Calculated properties

DFT (r2SCAN) run on amorphous In-Ga-Zn-O (In:Ga:Zn = 1:4:1), In atom (bonded to 5 O; 3.60 Å from the defect) at interstitial H (charge -1; as H on metal; nearest metals Ga at 1.8 Å, In at 1.9 Å, Ga at 2.2 Å, Ga at 3.2 Å and Ga at 3.3 Å) (remark: not checked against measurements; a learned potential made the glass; usually not the lowest form at this charge; includes a lasting rearrangement of the glass; without the cell's charged background, about 0.2 eV higher per unit of positive charge; with the core hole its sign may differ) finished: initial-state In 1s core-level binding energy shift relative to the In average in the defect-free film = -0.33 eV, initial-state In 1s core-level binding energy shift relative to the same atom in the defect-free structure = -0.53 eV
DFT (r2SCAN) run on amorphous In-Ga oxide (In:Ga = 2:1), In atom (bonded to 5 O; 2.57 Å from the defect) at interstitial H (charge -1; as a hydroxyl; nearest metals Ga at 2.5 Å, In at 2.6 Å, In at 2.7 Å, Ga at 2.8 Å and In at 3.5 Å) (remark: not checked against measurements; a learned potential made the glass; it may ionize in a larger cell; metals trap two of the electrons, and in HSE06 such forms are almost never as stable as charge +1; without the cell's charged background, about 0.2 eV higher per unit of positive charge; with the core hole its sign may differ) finished: initial-state In 1s core-level binding energy shift relative to the In average in the defect-free film = -0.18 eV, initial-state In 1s core-level binding energy shift relative to the same atom in the defect-free structure = 0.37 eV
DFT (r2SCAN) run on indium zinc oxide (amorphous, 2 In per 1 Zn), In atom (bonded to 5 O; 3.92 Å from the defect) at interstitial H (charge +1; as a hydroxyl; nearest metals In at 2.6 Å, In at 2.6 Å, In at 2.9 Å, In at 3.4 Å and In at 3.5 Å) (remark: not checked against measurements; a learned potential made the glass; without the cell's charged background, about 0.2 eV higher per unit of positive charge; with the core hole its sign may differ) finished: initial-state In 1s core-level binding energy shift relative to the In average in the defect-free film = 0.18 eV, initial-state In 1s core-level binding energy shift relative to the same atom in the defect-free structure = 0.09 eV
DFT (r2SCAN) run on amorphous In-Ga oxide (In:Ga = 3:1), In atom (bonded to 5 O; 3.29 Å from the defect) at an O vacancy (charge +2; the missing O was bonded to 4 In; nearest metals In at 2.2 Å, In at 2.4 Å, In at 2.7 Å, In at 2.7 Å and In at 3.3 Å) (remark: not checked against measurements; a learned potential made the glass; includes a lasting rearrangement of the glass; without the cell's charged background, about 0.2 eV higher per unit of positive charge; with the core hole its sign may differ) finished: initial-state In 1s core-level binding energy shift relative to the In average in the defect-free film = -0.41 eV, initial-state In 1s core-level binding energy shift relative to the same atom in the defect-free structure = -0.15 eV
DFT (r2SCAN) run on indium gallium oxide (amorphous, 1 In per 2 Ga), In atom (bonded to 6 O; 3.71 Å from the defect) at interstitial H (charge +1; as a hydroxyl; nearest metals Ga at 2.3 Å, In at 2.4 Å, In at 2.6 Å, Ga at 2.7 Å and In at 2.9 Å) (remark: not checked against measurements; a learned potential made the glass; without the cell's charged background, about 0.2 eV higher per unit of positive charge; with the core hole its sign may differ) finished: initial-state In 1s core-level binding energy shift relative to the In average in the defect-free film = 0.07 eV, initial-state In 1s core-level binding energy shift relative to the same atom in the defect-free structure = 0.07 eV
DFT (r2SCAN) run on amorphous In-Ga-Zn-O (In:Ga:Zn = 3:1:2), In atom (bonded to 6 O; 3.43 Å from the defect) at interstitial H (charge +1; as a hydroxyl; nearest metals In at 2.5 Å, Ga at 2.5 Å, In at 2.6 Å, In at 2.7 Å and Zn at 2.8 Å) (remark: not checked against measurements; a learned potential made the glass; without the cell's charged background, about 0.2 eV higher per unit of positive charge; with the core hole its sign may differ) finished: initial-state In 1s core-level binding energy shift relative to the In average in the defect-free film = 0.14 eV, initial-state In 1s core-level binding energy shift relative to the same atom in the defect-free structure = 0.04 eV
DFT (r2SCAN) run on amorphous In-Ga-Zn-O (In:Ga:Zn = 10:1:1), In atom (bonded to 4 O; to 5 O without the defect; 2.50 Å from the defect) at an O vacancy (charge 0; the missing O was bonded to 4 In; nearest metals In at 1.4 Å, In at 2.1 Å, In at 2.2 Å, In at 2.5 Å and In at 3.8 Å) (remark: not checked against measurements; a learned potential made the glass; it may ionize in a larger cell; with the core hole its sign may differ) finished: initial-state In 1s core-level binding energy shift relative to the In average in the defect-free film = 0.45 eV, initial-state In 1s core-level binding energy shift relative to the same atom in the defect-free structure = 0.36 eV
DFT (r2SCAN) run on amorphous In-Ga-Zn-O (In:Ga:Zn = 2:3:1), In atom (bonded to 6 O; 3.57 Å from the defect) at an O vacancy (charge +2; the missing O was bonded to 1 In and 2 Ga; nearest metals Ga at 1.9 Å, In at 2.0 Å, Ga at 2.2 Å, In at 2.9 Å and Ga at 3.6 Å) (remark: not checked against measurements; a learned potential made the glass; includes a lasting rearrangement of the glass; without the cell's charged background, about 0.2 eV higher per unit of positive charge; with the core hole its sign may differ) finished: initial-state In 1s core-level binding energy shift relative to the In average in the defect-free film = 0.31 eV, initial-state In 1s core-level binding energy shift relative to the same atom in the defect-free structure = 0.05 eV
DFT (r2SCAN) run on amorphous In-Ga-Zn-O (In:Ga:Zn = 4:1:1), In atom (bonded to 6 O; 3.26 Å from the defect) at interstitial H (charge -1; as a hydroxyl; nearest metals Ga at 2.4 Å, In at 2.7 Å, In at 2.7 Å, In at 2.9 Å and In at 3.1 Å) (remark: not checked against measurements; a learned potential made the glass; metals trap two of the electrons, and in HSE06 such forms are almost never as stable as charge +1; includes a lasting rearrangement of the glass; without the cell's charged background, about 0.2 eV higher per unit of positive charge; with the core hole its sign may differ) finished: initial-state In 1s core-level binding energy shift relative to the In average in the defect-free film = 0.06 eV, initial-state In 1s core-level binding energy shift relative to the same atom in the defect-free structure = 0.20 eV
DFT (r2SCAN) run on a-InGaZnO4 obtained at a quenching rate of 3 K ps⁻¹, In atom (bonded to 5 O; to 6 O without the defect; 2.40 Å from the defect) at an O vacancy (charge +2; the missing O was bonded to 2 In, 1 Ga and 1 Zn; nearest metals Zn at 2.3 Å, Ga at 2.3 Å, In at 2.4 Å, In at 2.4 Å and Zn at 3.7 Å) (remark: not checked against measurements; a learned potential made the glass; without the cell's charged background, about 0.2 eV higher per unit of positive charge; with the core hole its sign may differ) finished: initial-state In 1s core-level binding energy shift relative to the In average in the defect-free film = -0.13 eV, initial-state In 1s core-level binding energy shift relative to the same atom in the defect-free structure = 0.15 eV
DFT (r2SCAN) run on indium zinc oxide (amorphous, 5 In per 1 Zn), In atom (bonded to 4 O; 3.85 Å from the defect) at interstitial H (charge +1; as a hydroxyl; nearest metals In at 2.6 Å, In at 2.8 Å, In at 2.9 Å, In at 2.9 Å and In at 3.1 Å) (remark: not checked against measurements; a learned potential made the glass; without the cell's charged background, about 0.2 eV higher per unit of positive charge; with the core hole its sign may differ) finished: initial-state In 1s core-level binding energy shift relative to the In average in the defect-free film = 0.49 eV, initial-state In 1s core-level binding energy shift relative to the same atom in the defect-free structure = 0.04 eV
DFT (r2SCAN) run on amorphous In-Ga-Zn-O (In:Ga:Zn = 2:1:3), In atom (neighbours O at 2.10, 2.14, 2.15 and 2.20 Å; H at 1.84 Å; nearest metal Zn at 3.00 Å; 1.84 Å from the defect) at interstitial H (charge -1; as H on metal; nearest metals In at 1.8 Å, Ga at 1.9 Å, Zn at 2.5 Å, Zn at 3.2 Å and In at 3.3 Å) (remark: not checked against measurements; a learned potential made the glass; usually not the lowest form at this charge; includes a lasting rearrangement of the glass; without the cell's charged background, about 0.2 eV higher per unit of positive charge; with the core hole its sign may differ) finished: initial-state In 1s core-level binding energy shift relative to the In average in the defect-free film = 0.19 eV, initial-state In 1s core-level binding energy shift relative to the same atom in the defect-free structure = 0.14 eV
DFT (r2SCAN) run on amorphous In2O3, In atom (bonded to 5 O; 2.48 Å from the defect) at an O vacancy holding one H (charge +1; as H on metal; the missing O was bonded to 4 In; nearest metals In at 2.1 Å, In at 2.1 Å, In at 2.4 Å, In at 2.5 Å and In at 3.5 Å) (remark: not checked against measurements; a learned potential made the glass; without the cell's charged background, about 0.2 eV higher per unit of positive charge; with the core hole its sign may differ) finished: initial-state In 1s core-level binding energy shift relative to the In average in the defect-free film = 0.60 eV, initial-state In 1s core-level binding energy shift relative to the same atom in the defect-free structure = 0.34 eV
DFT (r2SCAN) run on amorphous In-Zn oxide (In:Zn = 1:1), In atom (bonded to 5 O; 2.78 Å from the defect) at an O vacancy (charge +2; the missing O was bonded to 4 In; nearest metals In at 2.6 Å, In at 2.7 Å, In at 2.7 Å, In at 2.8 Å and Zn at 3.4 Å) (remark: not checked against measurements; a learned potential made the glass; includes a lasting rearrangement of the glass; without the cell's charged background, about 0.2 eV higher per unit of positive charge; with the core hole its sign may differ) finished: initial-state In 1s core-level binding energy shift relative to the In average in the defect-free film = 0.35 eV, initial-state In 1s core-level binding energy shift relative to the same atom in the defect-free structure = -0.09 eV
DFT (r2SCAN) run on amorphous In-Ga-Zn oxide (In:Ga:Zn = 1:2:1), In atom (neighbours O at 2.04, 2.06, 2.16, 2.33, 2.33 and 2.37 Å; nearest metal Ga at 3.16 Å), defect-free, quenched sample 8 (remark: not checked against measurements; a learned potential made the glass) finished: initial-state In 1s core-level binding energy shift relative to the In average in the defect-free film = 0.09 eV